an extra Bi atom in organosilicate glass (SiCOH) with CH2 as a quarter of its bridges, charge +2, mean over cells' lowest sites by r²SCAN (remark: this method missed its lab check; the glass is a bond-switching model) → nearest-neighbour distance from Bi 2.34 angstrom
elemental silicon in Fd3̄m, bismuth replacing silicon at the Shockley partial of 30° character, Burgers vector 1/6⟨112⟩, line along ⟨110⟩, glide plane (111), core structure: glide set, with its core atoms paired along the line, one defect per 15.4 Å of line by r²SCAN → dNN(Bi) at the dislocation core, q = +1 2.61 angstrom, Löwdin Q(Bi), core site, charge state +1 0.29 e, distance r from the core center, most stable site, charge state +1 3.3 angstrom, excess Voronoi volume, in the undecorated dislocation core, of the lowest-energy site for defect charge +1 5.3 %